Calculated properties

PtPdAuBi (F-43m) by r2SCAN+SOC (remark: doubtful) => electronic density of states near the Fermi level (within about 0.4 eV) 0.413 states/eV per atom